Calculated properties

Si dangling bond (backed by three C) with added NH2 near the interface of nitrided SiO2 on the polar faces of 4H-SiC, 4H-SiC (0001) Si-face/SiO2 after nitridation, interface 1, 0.7 Å into the 4H-SiC; HSE06 hybrid DFT (remark: one site in one model; the site was built around H, so may be tight; a lower structure may be missing; its depth differs with its charge; not checked against measurements); passivation reaction energy (negative if exothermic) exchanging atoms with N2 molecules and H2 molecules (Fermi level at mid-gap of 4H-SiC): -2.95 eV; passivation energy using NH3, liberating 1/2 H2, negative when exothermic, with EF at gap centre of 4H-SiC: -1.84 eV
Ni(EtCp)2 adsorbed on Al-terminated NiAl(100); rev-vdW-DF2 (remark: this method missed its lab check); adsorption energy (negative values indicate binding): -2.34 eV; energy of formation from Ni(s), CH4(g) and H2(g): 12.78 eV
β-gallium sesquioxide (space group C2/m, #12), C substituting for O, 3-coordinated O site (two tetrahedral Ga neighbors), q = -1, 1 unpaired electron(s), free-carrier scattering excluded, 1e20 cm^-3, isotropic average; PBEsol (partly with r²SCAN force constants) + T-matrix and Boltzmann transport (remark: the same calculation in r2SCAN missed its lab check on dopants that give free carriers; the defect's scattering is probably a little low; leaves out scattering by the defect's spin or reorientation); κ_lat at 300 K with boundary scattering (L = 20 nm): 5.49 W m⁻¹ K⁻¹; κ_lat at 300 K with boundary scattering (L = 100 nm): 8.87 W m⁻¹ K⁻¹; κ_lat at 300 K with boundary scattering (L = 1000 nm): 13.3 W m⁻¹ K⁻¹
gaseous SiHMeCl2, name: dichloro(methyl)silane; binary-encounter-Bethe (BEB) theory on G0W0 levels//ωB97X-D3(BJ) (remark: not checked against measurements); electron energy at the peak of the ionisation cross section: 68 eV
N2H4 adsorbed on the (0001) surface of ruthenium precovered with 1.3 hfac per nm², 1.59 nm² cell, hfac: hexafluoroacetylacetonate; rev-vdW-DF2; net atoms-in-molecules (AIM) charge of the adsorbate: 0.31 e; ΔWF on adsorption: -0.51 eV; largest harmonic frequency of the adsorbed species: 3385 cm^-1
gallium mononitride (GaN), complex formed by Ca substituting for Ga and S substituting for N, charge +1, spin 1/2, about Cs symmetry, nucleus: Ga with 4 N at 1.93 to 1.95 Å, 3.34 Å from the atom with the most spin; HSE06 hybrid DFT (remark: the isotropic part lacks core polarization); smallest-magnitude principal value of the ⁶⁹Ga hyperfine tensor: -9.16 MHz; ⁶⁹Ga principal hyperfine coupling constant (second largest in magnitude): -10.5 MHz; ⁶⁹Ga principal hyperfine coupling constant (largest in magnitude): -11.0 MHz
a Ga vacancy near the interface of pseudomorphic Al0.5Ga0.5N on GaN(0001), 4.2 Å into the GaN from interface 2, the N face, (000-1), of GaN against Al0.5Ga0.5N, at a site bonded to 4 N; TASK (remark: one site in one model; the defect moves or rebonds away from this site; a broken-symmetry spin state; the same calculation in HSE06 missed its lab check); effective correlation energy U_eff at charge state +2: -0.77 eV; effective correlation energy U_eff at charge state +1: 0.39 eV
Pca2₁ ZrO2 with an uncompensated oxygen-vacancy concentration of 1.56% of the O sublattice, biaxially strained (0%) (001) film, Zr32O63 cell, single-domain reversal with O anions crossing the cation planes, through the Pbcm structure; r2SCAN meta-GGA (remark: not checked against measurements); barrier height for polarization switching: 136.5 meV per formula unit; energy difference between the reversed and initial states at fixed dopant positions: 0.0 meV per formula unit; switched charge density along c divided by two (Ps): 67.1 μC/cm²
α-quartz SiO2(0001) with a geminal silanol density of 9.7 nm⁻², loss peak (mostly the O-H stretch of hydrogen-bonded OH bonded to Si) in the infrared difference spectrum (after less before, reacting groups only, field normal to the surface, 20 cm-1 line width) of the step O-H* + SiMe3(NMe2) → O-SiMe3* + HNMe2, 1.4 nm² supercell; r²SCAN+rVV10 (remark: not checked against measurements; the product may have lower forms); integrated IR intensity of a single line as high as the loss peak, per cell: 12 km/mol
amorphous InGaZnO4 with 6.9 OH per nm², band of the Ga-O stretch of OH bonded to Ga (the higher in wavenumber of 2 such; one mode per cell) at the reacting site before the step O-H* + O-ZnEt* → (O)2Zn* + C2H6 (earlier: ZnEt2 binds at O-H and loses Et as C2H6), 1.2 nm² cell; DFT (PBEsol) (remark: one small patch, and a learned potential made the glass); average length of the stretching bonds: 1.784 Å
amorphous HfO2 with 6.7 × 10¹⁴ F atoms/cm², band of the Hf-F stretch of F bonded to two Hf (3 modes per cell), 1.2 nm² supercell; DFT (PBEsol) (remark: one small patch, and a learned potential made the glass); average length of the stretching bonds: 2.080 Å
a single Na adatom on TiN(111), with a full layer of O in the places of the next N; transition-state theory on rev-vdW-DF2 with r²SCAN+rVV10's prefactor (remark: the same calculation in r2SCAN+rVV10 missed its lab check on barriers; an idealized termination; only a scale, as the barrier is under 3 kT); rate constant k_hop(250 °C) per path, easiest direction: 1.8e+11 s⁻¹; rate constant k_hop(400 °C) per path, easiest direction: 3.5e+11 s⁻¹
oxygen vacancy (V_O) in the vicinity of the HfO2/Ge(001) interface, 1.2 Å into the amorphous HfO2 from interface 1, the upper (001) face of Ge against HfO2, at a site bonded to 1 Ge + 1 Hf; TASK (remark: one site in one model; one charge is only metastable; includes a wider rearrangement of the stack; the defect moves or rebonds away from this site; not converged with the cell's size; a lower structure may be missing; the same calculation in HSE06 missed its lab check); (+2/+1) charge transition level above the Ge VBM: 3.21 eV; (+2/0) charge transition level above the Ge VBM: 1.58 eV
inverse spinel dizinc stannate (space group P4122, #91), interstitial F, using elemental reference phases for the atomic chemical potentials; rev-vdW-DF2 with HSE06 band edges (remark: a lower state may be missing; the guest may have taken a host atom's site; not checked against measurements); ΔHf (EF = E_VBM + Eg/2): 0.43 eV; energetically most favorable charge state, Fermi level halfway between VBM and CBM: 1 e
the gas-phase dissociation SbMe2(OiPr)⁺ → SbMe(OiPr)⁺ + CH3; ωB97M-V//ωB97X-D3(BJ) (remark: not checked against measurements); dissociation energy D_0: 1.55 eV
Pca2₁ ZrO2 with 3.12% Zn on cation sites, compensated by vacancies on 1.56% of O sites, (111) thin film, in-plane biaxial strain +2%, one Zr31ZnO63 quasirandom supercell, homogeneous ferroelectric switching along the polar/spacer layer-exchange path; r2SCAN meta-GGA (remark: the same calculation in r2SCAN+rVV10 missed its lab check; real films switch at far lower fields); forward intrinsic coercive field (maximum-slope estimate from the switching path): 5.5 MV/cm; theoretical intrinsic coercivity from the steepest slope of the polarization-reversal path, backward: 4.6 MV/cm
bare InAs(110), O atom (in ClMoO2; bonded to Mo, and to In of the surface; one of 2 alike) of the adsorbed product of the step MoO2Cl2 → MoO2Cl* + Cl*, coverage 0.64 per nm²; r²SCAN on r²SCAN+rVV10 geometries (remark: the product may have lower forms); net Bader charge of the oxygen atom in the ground state: -0.92 e
bare (0001)-oriented β-Si3N4 surface, band of the N-C stretch of CH3 bonded to N (mixed with the C-C stretch of CH3 bonded to C; the lower in wavenumber of 2 such; one mode per cell) at the reacting site after the step Hf(NEtMe)4 → Hf(NEtMe)3* + NEtMe*, 1.5 nm² supercell; r²SCAN+rVV10 (remark: the product may have lower forms); average length of the stretching bonds: 1.496 Å; longitudinal interatomic force constant (Cartesian IFC) of the bond: 15.2 eV/Å²; proportion of the band due to the named motion: 52 %
3C-SiC (space group F-43m), Pb on C's site, charge +3, 3 unpaired electrons, no free-carrier scattering, 1e20 defects/cm³; r²SCAN + T-matrix and Boltzmann transport (remark: this method missed its lab check on dopants that give free carriers; leaves out scattering by the defect's spin or reorientation); average phonon-defect scattering rate at 2 THz due to the mass difference only: 5.5 ns⁻¹; average phonon-defect scattering rate at 3 THz due to the mass difference only: 87 ns⁻¹; average phonon-defect scattering rate at 4 THz due to the mass difference only: 940 ns⁻¹; average phonon-defect scattering rate at 6 THz due to the mass difference only: 120 ns⁻¹; average phonon-defect scattering rate at 8 THz due to the mass difference only: 64 ns⁻¹; average phonon-defect scattering rate at 12 THz due to the mass difference only: 79 ns⁻¹
surface reaction HfBr4* + SiCl3* → HfBr3* + SiBrCl3* on an Si-terminated (210) slab of HfSi (axes b < c < a); harmonic transition-state theory on rev-vdW-DF2 (remark: this method missed its lab check on barriers; only an estimate, as no saddle converged); log10 of the forward rate constant in s⁻¹ at 200 °C, per site at unit coverages: -9.9; log10 of the forward rate constant in s⁻¹ at 300 °C, per site at unit coverages: -5.7; log10 of the forward rate constant in s⁻¹ at 400 °C, per site at unit coverages: -2.7; lg(k_rev/s⁻¹) at 300 °C, site-normalised, unit coverages: 13.1
BP (F-43m) with Be on 3.12% of the B sites (1.3×10²¹ cm⁻³), periodic array of neutral dopants, at the undoped r2SCAN lattice, no spin-orbit coupling; r2SCAN meta-GGA (remark: not checked against measurements); scattering potential of the dopant for valence band holes (product of cell volume and r.m.s. matrix element, wave vector change 0.69 Å⁻¹, 0.43 eV from the band edge): 60 eV Å³
gas-phase ion-pair formation e⁻ + CrO2H(OiPr) → CrO2(OiPr)⁺ (rearranged) + H⁻ + e⁻; CCSD(T)//ωB97X-D3(BJ) (remark: not checked against measurements; some of this molecule's thresholds have a large triples correction); 0 K thermochemical threshold energy: 9.83 eV
cubic gallium monoarsenide (GaAs) (space group F-43m, #216), Zn_i at the Ga core of the perfect 60° dislocation, Burgers vector 1/2⟨110⟩, line along ⟨110⟩, glide plane (111), core structure: glide set, with a 5/7 ring and a single period, one defect per 16.0 Å of line; dielectric-dependent r²SCAN hybrid on r²SCAN geometries (remark: the same calculation in r2SCAN missed its lab check in Si; the core shifts or is rebuilt, so it depends on the defects' spacing); dislocation binding energy with the Fermi level at the middle of the band gap, positive if attractive, defect charge +2 in the bulk and 0 at the dislocation core: 1.39 eV
cubic cadmium(II) telluride (CdTe) (space group F-43m, #216), (111) equi-biaxial tensile straining with free Poisson relaxation perpendicular to the plane; r2SCAN meta-GGA; volumetric strain under a biaxial strain of 12%: 15.5 %; volumetric strain under a biaxial strain of 14%: 18.5 %